DFT results

- α-NaAsF6, electrons as charge carriers: HSE06+SOC maximum S²σ/τ at 300 K 3.8 ×10¹⁰ W/(m K² s), maximum S²σ/τ at 600 K 10 ×10¹⁰ W/(m K² s), maximum S²σ/τ at 900 K 18 ×10¹⁰ W/(m K² s)
- defect chalcopyrite CdGa2Se4 (space group I-4, No. 82): r2SCAN+rVV10 mean phonon frequency ⟨ω⟩ for Cd atoms 101 cm⁻¹, mean phonon frequency ⟨ω⟩ for Ga atoms 178 cm⁻¹, mean phonon frequency ⟨ω⟩ for Se atoms 153 cm⁻¹
- V3B4 (space group Immm): r2SCAN Tc using a Morel–Anderson pseudopotential μ* of 0.10 0.00 K, Tc using a Morel–Anderson pseudopotential μ* of 0.16 0.00 K
- Cu3VTe3S (space group R3m, No. 160), hole-type charge carriers: r2SCAN+SOC (remark: The undoped crystal's own electrons and holes change the coefficient by 10 μV/K or more up to 10¹⁸ per cm³ at 600 K and up to 10¹⁹ at 900 K, and the second set's often at heavier doping and lower temperature too. Those values hang on the gap, and on giving electrons and holes the same relaxation time. r2SCAN usually makes a gap too narrow. HSE06 gives these bands a gap of 0.99 eV) maximum S²σ/τ at 300 K for abs(S) ≥ 100 μV/K 2.5 ×10¹⁰ W/(m K² s), maximum S²σ/τ at 600 K for abs(S) ≥ 100 μV/K 18 ×10¹⁰ W/(m K² s)
- α-Bi2Mo3O12: r2SCAN maximum phonon frequency 984 cm⁻¹, mean phonon frequency 363 cm⁻¹, Debye temperature from the first moment of the phonon density of states 696 K, maximum phonon gap 40 cm⁻¹, vibrational zero-point energy 67.5 meV/atom, cv at 298 K 0.357 J/g·K
- Ba5Sb2OSe (space group P4/mmm, No. 123), hole-type charge carriers: r2SCAN+SOC (remark: The undoped crystal's own electrons and holes change the coefficient by 10 μV/K or more up to 10¹⁸ per cm³ at 900 K, and the second set's often at heavier doping and lower temperature too. Those values hang on the gap, and on giving electrons and holes the same relaxation time. r2SCAN usually makes a gap too narrow. HSE06 gives these bands a gap of 0.94 eV) maximum S²σ/τ at 900 K for abs(S) ≥ 100 μV/K 13 ×10¹⁰ W/(m K² s)
- Ge4SiS6 (space group Cc): r2SCAN powder SHG coefficient 9.22 pm/V, largest nonlinear optical coefficient d with fundamental and second harmonic polarised in the same direction 15.3 pm/V, Miller's delta 0.035 pm/V
- RuSbO4 (space group P2_1/c, No. 14), T/K = 600: r2SCAN κph 17 W/m-K, lattice thermal conductivity without isotope scattering 18 W/m-K, phonon thermal conductivity for a grain size of 100 nm 11 W/m-K, lattice thermal diffusivity 5.2 mm²/s, volumetric specific heat at constant volume 3.36 MJ/(m³ K), heat-capacity-weighted phonon–phonon linewidth in per cent of frequency 1.5
- NiIn2S4 (space group Imma): r2SCAN mean phonon frequency ⟨ω⟩ for Ni atoms 155 cm⁻¹, mean phonon frequency ⟨ω⟩ for In atoms 124 cm⁻¹, mean phonon frequency ⟨ω⟩ for S atoms 249 cm⁻¹
- CaMgNiH4 (space group P2_13, No. 198): r2SCAN ΔE_hull 0.0 meV/atom, cohesive energy Ec 3.02 eV per atom, mass density 2.81 g/cm³
- α-quartz-type GaAsO4: r2SCAN largest component of the Pockels tensor 1.02 pm/V, max. electro-optic FOM (n³r) 5.01 pm/V, maximum electro-optic figure of merit n³r/ε (ε along the field) 0.83 pm/V
- KZnAs (space group P-6m2): r2SCAN+rVV10 mean phonon frequency ⟨ω⟩ for K atoms 114 cm⁻¹, mean phonon frequency ⟨ω⟩ for Zn atoms 152 cm⁻¹, mean phonon frequency ⟨ω⟩ for As atoms 146 cm⁻¹
- Ba2HfZrN4 (space group P4mm, No. 99): r2SCAN high-frequency dielectric constant 6.63, ionic dielectric constant 22.0, real part of the refractive index 2.57, birefringence 0.037, R (below Eg) 0.194, electronic contribution to the polarizability 22.5 Å³ per formula unit
- YPtIn (space group P-62m, No. 189): r2SCAN relative change in cell parameter a (%) for a relative volume change of 1% 0.28, percent c-axis strain at 1% volumetric strain 0.44
- SiO2 (space group I-42d, No. 122): r2SCAN high-frequency dielectric constant 2.15, ionic dielectric constant 1.61, real part of the refractive index 1.47, birefringence 0.003, R (below Eg) 0.036, electronic contribution to the polarizability 2.96 Å³ per formula unit; vs lab value: SiO2 (amorphous, fused silica): refractive index 1.459 (fiber); SiO2 (quartz, P3121): size of the birefringence 0.009 (approximate value); SiO2 (α-quartz, P3121): electronic permittivity 2.4
- Ca3SeS2 (space group P-3m1, No. 164), T/K = 300: r2SCAN grain-interior phonon thermal conductivity parallel to a at 100 nm grain size 7.7 W/m-K, phonon thermal conductivity in the b direction inside one 100 nm grain 7.7 W/m-K, intragrain lattice thermal conductivity along c for a grain size of 100 nm 5.7 W/m-K